Simulation summary

When CrB3S6 (R-3) is calculated with DFT-r2SCAN, the magnetic moment is 0.00 μB per atom. When orthorhombic GaRbH₂ (Pnma) is calculated with DFT-r2SCAN, the magnetic moment is 0.00 μB per atom. When cubic AuCo₃N (Pm3̄m) is calculated with DFT-PBE, the magnetic moment is 0.88 μB per atom. We ran DFT-r2SCAN on rhombohedral Sn₃Pt₂Sb₃ (R3̄) and found that its magnetic moment is 0.00 μB per atom. When triclinic VLi₂Te₂O₉ (P1̄) is calculated with r2SCAN+U, the magnetic moment is 0.00 μB per atom. When orthorhombic AuLuSe₂ (Pnma) is calculated with r2SCAN+rVV10, the magnetic moment is 0.00 μB per atom. When monoclinic Pa₂MnO₆ (C2/c) is calculated with PBE+U, the magnetic moment is 0.00 μB per atom. We ran r2SCAN+rVV10 on rhombohedral Ag₂BaC₃S₂ (R3̄m) and found that its magnetic moment is 0.00 μB per atom. When tetragonal MoRuCoO₆ (P4₂nm) is calculated with r2SCAN+rVV10, the magnetic moment is 0.11 μB per atom. When Li2OsF6 (P42/mnm) is calculated with DFT-r2SCAN, the magnetic moment is 0.00 μB per atom. We ran r2SCAN+rVV10 on monoclinic KAs₂Te (P2₁/m) and found that its magnetic moment is 0.00 μB per atom. When monoclinic AsO₂Cl₃ (P2₁) is calculated with r2SCAN+D4, the magnetic moment is 0.00 μB per atom. We ran r2SCAN+rVV10 on rhombohedral Gd₃NaAs₂S₂ (R3̄m) (remark: the magnetic order is undecided) and found that its magnetic moment is 0.88 μB per atom. When spinel V₂LiO₄ is calculated with r2SCAN+rVV10, the magnetic moment is 0.43 μB per atom. We ran r2SCAN+D4 on trigonal Nb₂ZrTe₆ (P3̄1m) (remark: the magnetic order is undecided) and found that its magnetic moment is 0.00 μB per atom. When monoclinic GdNa₃I₆ (C2) is calculated with r2SCAN+rVV10 (remark: the magnetic order is undecided), the magnetic moment is 0.70 μB per atom. When monoclinic NaH₂BS₃O₁₂ (C2) is calculated with r2SCAN+rVV10, the magnetic moment is 0.00 μB per atom. We ran DFT-PBE on orthorhombic Au₅Rb₇O₂ (Immm) and found that its magnetic moment is 0.00 μB per atom. When LaNi4Ga (Cmmm) is calculated with DFT-r2SCAN, the magnetic moment is 0.00 μB per atom. We ran r2SCAN+rVV10 on tetragonal Cu₄Ba₂O₅Br₂ (I4/m) and found that its magnetic moment is 0.00 μB per atom. When Mg3Rh (C2/m) is calculated with DFT-r2SCAN, the magnetic moment is 0.00 μB per atom. When tetragonal SrB₂O₈H₈ (P4/nnc) is calculated with r2SCAN+rVV10, the magnetic moment is 0.00 μB per atom. We ran DFT-r2SCAN on Mn6Fe3Se10 (P2) (remark: the magnetic order is undecided) and found that its magnetic moment is 0.00 μB per atom. When tetragonal Al₆NbTi (P4/mmm) is calculated with DFT-r2SCAN, the magnetic moment is 0.00 μB per atom. When hexagonal ZnPtSc (P6₃/mmc) is calculated with DFT-r2SCAN, the magnetic moment is 0.00 μB per atom. When wolframite-type magnesium molybdate is calculated with r2SCAN+U, the magnetic moment is 0.00 μB per atom. When Ta2WRu (Fm-3m) is calculated with DFT-r2SCAN, the magnetic moment is 0.00 μB per atom. We ran r2SCAN+U on orthorhombic Fe₂AcTbO₆ (Pmc2₁) (remark: 4f moments left out) and found that its magnetic moment is 0.00 μB per atom. We ran DFT-PBE on hexagonal TlThGd (P6₃/mmc) and found that its magnetic moment is 0.00 μB per atom. We ran DFT-r2SCAN on tetragonal FrIBr (I4/mmm) and found that its magnetic moment is 0.00 μB per atom. When hexagonal VLiCl₃ (P6₃/mmc) is calculated with DFT-PBE, the magnetic moment is 0.00 μB per atom. When tetragonal NiK₂As₂ (I4₁/amd) is calculated with DFT-PBE, the magnetic moment is 0.00 μB per atom.